Simulation summary

When FePt4Ni3(1 0 0) (I4/mmm, tetragonal) (thickness t = 9.5 Å) is calculated with EAM (force field), the E_surf is 2.5 J m⁻².

We ran vdW-DF-C09 on a thin (100)-oriented layer of VZnGa2 (t ≈ 9 Å, outermost V atoms replaced with Ti) and found that its magnetic moment per atom is 0.1 μB per atom.

When Se substituting for As (next to 6 In) in In5AlAs3Sb3 (Amm2) (1 in 12) is calculated with PBEsol, the electronic DOS in a window of about ±0.4 eV centered on the Fermi energy is 0.367 states/eV per atom.

When Fe2O3 (R-3c, rhombohedral) is calculated with PBEsol, the electronic DOS in a window of about ±0.4 eV centered on the Fermi energy is 0.766 states/eV per atom, the DOS spin polarization near EF is -77.12 % and the maximum local spin moment is 0.939 μB. In experiments on Fe2O3 (α, R-3c), the ordered moment is 4.9 μB (for Fe, 4.2 K).

When Nb6Cr7(10-11) (R-3m, rhombohedral) (thickness t = 8.3 Å) is calculated with r²SCAN, the E_surf is 3.0 J m⁻².

We ran r2SCAN+D3(BJ)-ATM on Ti substituting for V (next to 8 Pd and 4 V) in V3Pd5 (Cmmm) (1 in 12) and found that its electronic DOS in a window of about ±0.4 eV centered on the Fermi energy is 1.065 states/eV per atom.

When CaZn2Sn2(1 0 0) (I4/mmm, tetragonal) (thickness t = 6.7 Å) is calculated with PBEsol, the work function is 4.2 eV.

When Hg substituting for Cd (site 1 of 6) in Cd8S5SeTe2 (Pmm2) (1 in 16) is calculated with r²SCAN, the ΔE_sub is 1.0 eV.

When Sr_La in NaLa2FeO6 (R-3, rhombohedral) (substituted fraction x = 1/6) is calculated with r2SCAN+rVV10, the theoretical maximum gap around the Fermi energy is 1.338 eV and the theoretical energy gap between occupied and unoccupied states is 0.000 eV.

When Hg_B in BaSb2B2O7 (R32, rhombohedral) (substituted fraction x = 1/6) is calculated with MACE-MPA-0 (machine-learned potential), the ΔE_sub is 6.1 eV.

We ran vdW-DF on V_S⁰ (next to 2 Mo and 1 Re) in Mo3ReS6Se2 (Pmm2, orthorhombic) (24-atom supercell) and found that its electronic DOS in a window of about ±0.4 eV centered on the Fermi energy is 0.189 states/eV per atom.

When the (11-20) surface of SnSi8C (R3m) (3.8 Å film) is calculated with HSE06, the E_vac − E_CBM is 4.3 eV.

When V_Ga⁰ in Ga2BiSbO8 (Cmmm, orthorhombic) (48-atom supercell) is calculated with r²SCAN, the average nearest-neighbor outward relaxation at the defect site is 0.093 Å and the max. displacement of host atoms is 0.186 Å.

When Pb substituting for Li in LiIO3 (P3) (1 in 6) is calculated with r2SCAN+rVV10 (remark: doubtful: it includes the strain energy of another functional's geometry), the ΔE_sub is 4.9 eV.

We ran r2SCAN+rVV10 on a 2D form of Ge2PtSe2Te2 (C2/m, monoclinic) (1-layer) and found that its IP is 5.7 eV.

When V_Si⁰ (site 4 of 6) in GeSi6C6Sn (Cm, monoclinic) (42-atom cell, chemical potentials of the pure elements) is calculated with MACE-MPA-0 (machine-learned potential), the defect formation energy is 3.8 eV.

We ran HSEsol+SOC on a thin (100)-oriented layer of SnTe5 (t ≈ 11 Å, outermost Te atoms replaced with S) and found that its electronic DOS in a window of about ±0.2 eV centered on the Fermi energy is 0.343 states/eV per atom.

When Ca2MgAu(1 1 0) (P4/mmm, tetragonal) (thickness t = 7.6 Å) is calculated with r2SCAN+SOC (remark: doubtful), the electronic DOS in a window of about ±0.2 eV centered on the Fermi energy is 0.752 states/eV per atom.

When Co_Ni (13-fold site) in Ni8N (Fm-3m, cubic) (substituted fraction x = 1/32) is calculated with r²SCAN, the cell parameter a is 7.150 Å, the avg. dopant–NN distance is 1.880 Å and the atomic volume change ΔΩ/Ω0 is 0.112 %.

When Mg2Cd3Se2Te3(1 0 0) (I-4m2, tetragonal) (thickness t = 6.7 Å) is calculated with HSE06, the theoretical smallest direct gap is 2.416 eV.

When Ge4Sn5SiC6 (Cm, monoclinic) is calculated with PET-MAD-S 1.6 (machine-learned potential), the shear sound speed (polycrystalline) is 3.321 km s⁻¹ and the Debye temperature (elastic) is 429.1 K.

We ran r²SCAN on the (100) surface of CsCo2P2 (I4/mmm) (3.6 Å film) and found that its E_surf is 1.1 J m⁻².

We ran PBEsol on Ba_Mg⁰ in BaMgGa3 (I-4m2, tetragonal) (25-atom supercell) and found that its electronic DOS in a window of about ±0.4 eV centered on the Fermi energy is 0.414 states/eV per atom.

We ran HSE06 on V2TiO5(0 1 0) (Cmcm, orthorhombic) (thickness t = 9.6 Å) and found that its magnetic moment per atom is 0.5 μB per atom.

When ordered Mg0.25Zn0.75Te (Amm2, orthorhombic) is calculated with HSE06, the cell parameter a is 4.396 Å, the lattice parameter b is 8.809 Å and the c is 12.47 Å.

When Al_Sb⁰ (site 3 of 3) in ordered In0.2Al0.8Sb (I-4m2, tetragonal) (30-atom supercell) is calculated with r²SCAN (remark: doubtful: the moment doesn't fit the electron count, so bands are partly filled on this k-mesh), the total spin moment per cell is 1.524 μB and the maximum local spin moment is 0.239 μB.

When S substituting for F (site 1 of 3) in CaTiF5 (C2/c) (1 in 20) is calculated with PBEsol, the theoretical maximum gap around the Fermi energy is 2.407 eV and the theoretical energy gap between occupied and unoccupied states is 0.000 eV.

When CrPd4 (I4/m, tetragonal) is calculated with r²SCAN (remark: not the ground state), the cell parameter a is 6.156 Å, the c is 3.914 Å, the mass density is 10.69 g/cm³, the average nearest-neighbour interatomic distance is 2.740 Å and the shortest interatomic distance d_min is 2.737 Å.

When Ti4AgAu3Zn8 (I4/mmm, tetragonal) is calculated with MACE-MPA-0 (machine-learned potential), the ΔHf is -0.2 eV atom⁻¹.

When β-cristobalite-type GeO2 (I-42d) is calculated with PBEsol (remark: doubtful: two programs disagree under PBEsol), the n at 193 nm is 1.581 and the 193 nm extinction coefficient is 0.707. In experiments on GeO2 (amorphous), the refractive index is 1.6.

We ran SOGGA11-X on V_Sr⁰ in Sr2NH (R-3m, rhombohedral) (28-atom supercell) and found that its theoretical energy gap between occupied and unoccupied states is 2.238 eV, its total spin moment per cell is 2 μB and its maximum local spin moment is 0.448 μB.

When Zr3CoRh2Cu3Si6 (F222, orthorhombic) is calculated with PBEsol, the volume per atom is 14 Å³/atom.